Calculated properties

Compound	Symmetry	System	experiment	Functional	Remark	Result
GdKOF2	#62	-	-	r2SCAN meta-GGA	-	formation energy -3.5 eV/atom
X2-Y2SiO5	#15	carriers: electrons	-	HSE06 with spin-orbit coupling where it matters, over all directions	-	mean electron effective mass 0.58 m_e
W4N71Br	#1	-	-	HSE06+D3	-	net magnetic moment 0.0 μB/atom
Ru2CoTiB	#127	-	-	r2SCAN meta-GGA	-	density 8.95 g/cm³; energy above competing phases 20 meV/atom; cohesive energy 6.13 eV/atom; states at Fermi level 0.45 per eV per atom
NbGa2Al	I4/mmm	(101) surface	-	r2SCAN meta-GGA	-	work function 4.3 eV
AgSbS	#62	-	-	r²SCAN+rVV10	-	shear modulus 10 GPa; Young's modulus 28 GPa
BP	#136	-	BP (adamantine, F-43m): band gap 2.0 eV (300 K)	r2SCAN meta-GGA	-	calculated band gap 0.6 eV
Mg2GaSbN4	Pc	start: r²SCAN	-	GW (G0W0 from r²SCAN)	-	calculated band gap 3.3 eV
PtTcP8F24	P-43m	-	-	r2SCAN meta-GGA	-	volume 17 Å³/atom
MgLi2SiTe2Se2	#7	-	-	r²SCAN+rVV10	-	net magnetic moment 0.0 μB/atom
fluorite-type Al2Cu(210) slab	-	-	-	r2SCAN meta-GGA	-	surface energy 1.6 J/m2
Ag3In4O8	P2/m	-	-	r2SCAN meta-GGA	-	density 6.51 g/cm³; energy above competing phases 109 meV/atom; states at Fermi level 0.45 per eV per atom
1T-VSe2	-	-	-	r²SCAN+rVV10	-	volume 21 Å³/atom
GaCo3Ta2	#194	-	-	DFT (PBEsol)	-	shear modulus 98 GPa; Young's modulus 259 GPa
EuMgIn11Al3F24	Cmmm	-	-	HSEsol	-	calculated band gap 1.9 eV
BeGa2SiN4	Pc	-	-	r2SCAN meta-GGA	-	formation energy -1.0 eV/atom
Ni5SiO7	#12	-	-	r²SCAN+U	-	calculated band gap 2.6 eV
CoSO4	#63	-	-	r²SCAN+U	-	bulk modulus 82 GPa
SnHo2Na2Ge3Te8	#6	-	-	r²SCAN+rVV10	-	density 5.94 g/cm³; energy above competing phases 27 meV/atom
TcBa4O6	#139	-	-	r2SCAN meta-GGA	-	formation energy -2.6 eV/atom
B15PN16	#5	-	-	HSE06+D3	-	formation energy -1.2 eV/atom
AcI3	P21/m	(100) surface	-	r²SCAN+rVV10	-	ionization energy 6.7 eV
ZnPt2Mg(112) slab	#139	-	-	r2SCAN meta-GGA	on (112), with the saddle 0.08 eV below the gas	barrier to splitting gaseous H2O in r2SCAN 0.00 eV
Co2TiGe	Fm-3m	-	-	r2SCAN meta-GGA	-	shear modulus 99 GPa; Young's modulus 256 GPa
WHfC2(10-10) slab	#194	-	-	r2SCAN meta-GGA	-	work function 3.9 eV
Bi2LaO3N	#11	-	-	r²SCAN+rVV10	-	bulk modulus 64 GPa
InTlS2	#15	carriers: holes	-	HSE06 with spin-orbit coupling where it matters, averaged at 300 K, over all directions	-	mean hole mass in HSE06 0.47 mₑ
Tl3KCl4	#229	-	-	r²SCAN+rVV10	-	density 6.09 g/cm³; energy above competing phases 9 meV/atom; cohesive energy 3.13 eV/atom
TiCuNaO3(001) slab	#12	-	-	r2SCAN meta-GGA	-	surface energy 0.6 J/m2
V5CrF24	#2	-	-	PBE0	-	density 2.89 g/cm³; energy above competing phases 36 meV/atom
CeNa2O3	#12	-	-	r2SCAN meta-GGA	-	volume 14 Å³/atom
V2AlO4	#51	-	-	r²SCAN+U	the magnetic order is undecided	largest atomic moment 1.90 μB; magnetisation 0.00 T; size of the spin polarisation at Fermi level 0.00 %; lead of parallel spins over the best other order -68 meV per magnetic atom